S₂Ti (P-3m1), under uniaxial strain of -1.2% in the [1-100] direction
functional: LDA
density of states N(E) averaged over approximately E_F ± 0.2 eV: 0.215 states/eV per atom
⟨v_F⟩: 4.086 10⁵ m/s
E_strained − E_unstrained: 1.271 meV per atom
longitudinal stress in uniaxial tension (+) or compression (−): -1.909 GPa

ordered Hf₀.₅Zr₀.₅C (R-3m)
functional: PBE
density of states N(E) averaged over approximately E_F ± 0.2 eV: 0.147 states/eV per atom
Drude ħω_p (rms average over x, y and z): 3.304 eV
in-plane Drude plasma frequency: 3.288 eV
intraband plasma frequency ω_p (E ∥ c): 3.336 eV
direction-averaged ρλ: 29.73 10⁻¹⁶ Ω m²
ρ_0λ within the basal plane: 30.07 10⁻¹⁶ Ω m²

L10 GaTi, under uniaxial strain of +2.4% in the [001] direction
functional: PBEsol
density of states N(E) averaged over approximately E_F ± 0.2 eV: 0.715 states/eV per atom
⟨v_F⟩: 4.153 10⁵ m/s
E_strained − E_unstrained: 3.423 meV per atom
longitudinal stress in uniaxial tension (+) or compression (−): 3.284 GPa

HfMoO4F2 (Pmmm)
functional: PBE
density of states N(E) averaged over approximately E_F ± 0.2 eV: 0.244 states/eV per atom

AsCrP (C2/m), +4.5% shear, axes [010] and [001]
functional: r2SCAN
density of states N(E) averaged over approximately E_F ± 0.2 eV: 0.191 states/eV per atom

ordered Sn₀.₃₇₅Si₀.₁₂₅Ge₀.₅ (P-43m), +1.6% equibiaxial strain in (001), other strain components zero
functional: PBE
density of states N(E) averaged over approximately E_F ± 0.2 eV: 0.047 states/eV per atom
E_strained − E_unstrained: 4.753 meV per atom
avg. in-plane stress (+ = tension): 1.759 GPa

Rh₄YZr (F-43m), at 15 GPa
functional: LDA
density of states N(E) averaged over approximately E_F ± 0.2 eV: 0.646 states/eV per atom

ordered EuHg₀.₅Cd₀.₅ (Fm-3m)
functional: PBE
remark: doubtful
density of states N(E) averaged over approximately E_F ± 0.2 eV: 1.342 states/eV per atom
spin polarization P close to the Fermi level: 60.04 %

Al₂CoRu (Fm-3m), at 20 GPa
functional: AM05
density of states N(E) averaged over approximately E_F ± 0.2 eV: 0.473 states/eV per atom
⟨v_F⟩: 4.974 10⁵ m/s

CsCl-type RuTi
functional: AM05
density of states N(E) averaged over approximately E_F ± 0.2 eV: 0.262 states/eV per atom
⟨v_F⟩: 6.933 10⁵ m/s

AlInO₃ (Pm-3m), same cell size and shape as YAlO₃
functional: PBEsol
density of states N(E) averaged over approximately E_F ± 0.2 eV: 0.260 states/eV per atom

hcp Cd, at 2 GPa
functional: PBEsol
density of states N(E) averaged over approximately E_F ± 0.2 eV: 0.214 states/eV per atom
⟨v_F⟩: 13.64 10⁵ m/s

Si2SeCTe5 (P3m1), at 1 GPa
functional: rev-vdW-DF2
remark: doubtful
density of states N(E) averaged over approximately E_F ± 0.2 eV: 0.158 states/eV per atom

Cd₂Cl₃Ge₂P₃ (C2/m)
functional: r2SCAN+D3(BJ)
density of states N(E) averaged over approximately E_F ± 0.2 eV: 0.278 states/eV per atom

VGa3 (Pm-3n), at 10 GPa
functional: PBEsol
remark: not the ground state; doubtful
density of states N(E) averaged over approximately E_F ± 0.2 eV: 0.830 states/eV per atom
spin polarization P close to the Fermi level: 59.37 %
maximum spin magnetic moment on a single atom: 0.383 μB

alpha′-CoFe, at 7.5 GPa
functional: PBE+D2
density of states N(E) averaged over approximately E_F ± 0.2 eV: 0.681 states/eV per atom
spin polarization P close to the Fermi level: -59.51 %
maximum spin magnetic moment on a single atom: 2.762 μB
experiment: CoFe (CuZn type, Pm-3m) at ambient pressure: ordered moment = 3 μB (for Fe, ordered state)

Ca₂N (R-3m)
functional: LDA
density of states N(E) averaged over approximately E_F ± 0.2 eV: 0.301 states/eV per atom
⟨v_F⟩: 4.529 10⁵ m/s

CaCu5-type Co₅Gd
functional: LDA
density of states N(E) averaged over approximately E_F ± 0.2 eV: 1.631 states/eV per atom
spin polarization P close to the Fermi level: -78.68 %
maximum spin magnetic moment on a single atom: 6.797 μB

AlGaNP (Pmm2)
functional: PBEsol
remark: doubtful
density of states N(E) averaged over approximately E_F ± 0.2 eV: 0.041 states/eV per atom

CaBSnN (P4/nmm)
functional: optB88-vdW
density of states N(E) averaged over approximately E_F ± 0.2 eV: 0.243 states/eV per atom

Al₄Ba (I4/mmm)
functional: LDA
density of states N(E) averaged over approximately E_F ± 0.2 eV: 0.271 states/eV per atom

SbScSeTe₂ (R3m)
functional: PBE
remark: doubtful
density of states N(E) averaged over approximately E_F ± 0.2 eV: 0.020 states/eV per atom

Al₂NiTa (I-4m2), under uniaxial strain of +3% in the [110] direction
functional: LDA
density of states N(E) averaged over approximately E_F ± 0.2 eV: 0.749 states/eV per atom
⟨v_F⟩: 3.115 10⁵ m/s
E_strained − E_unstrained: 9.010 meV per atom

AsHgPZn₂ (P4mm)
functional: LDA
density of states N(E) averaged over approximately E_F ± 0.2 eV: 0.425 states/eV per atom

Ta2WSi6 (C222)
functional: LAK
density of states N(E) averaged over approximately E_F ± 0.2 eV: 0.251 states/eV per atom

4H-Au (P6₃/mmc), starting from the P63/mmc structure
functional: r2SCAN
density of states N(E) averaged over approximately E_F ± 0.2 eV: 0.269 states/eV per atom
⟨v_F⟩: 14.18 10⁵ m/s

HfZrNi6B (P4mm)
functional: PBE
density of states N(E) averaged over approximately E_F ± 0.2 eV: 0.461 states/eV per atom

SeTeZr, atomically thin sheet, in-plane uniaxial ε = -2%, ⊥ shortest lattice translation
functional: PBEsol
density of states N(E) averaged over approximately E_F ± 0.2 eV: 0.299 states/eV per atom
E_strained − E_unstrained: 2.189 meV per atom
uniaxial stress as force per unit width (positive for tension): -0.778 N/m

InLaLi₂ (Fm-3m), same cell size and shape as Li₂MgIn
functional: r2SCAN
density of states N(E) averaged over approximately E_F ± 0.2 eV: 0.189 states/eV per atom
⟨v_F⟩: 3.924 10⁵ m/s

MnFePtNi (Pmmm)
functional: PBE
density of states N(E) averaged over approximately E_F ± 0.2 eV: 1.094 states/eV per atom
spin polarization P close to the Fermi level: -38.66 %
maximum spin magnetic moment on a single atom: 3.225 μB

Se₂Te₂VW (P-6m2), same cell size and shape as WMoSe₂Te₂
functional: rev-vdW-DF2
density of states N(E) averaged over approximately E_F ± 0.2 eV: 0.518 states/eV per atom
spin polarization P close to the Fermi level: -33.92 %
maximum spin magnetic moment on a single atom: 0.852 μB

Hf2Si3C5 (R3m)
functional: LDA
density of states N(E) averaged over approximately E_F ± 0.2 eV: 0.275 states/eV per atom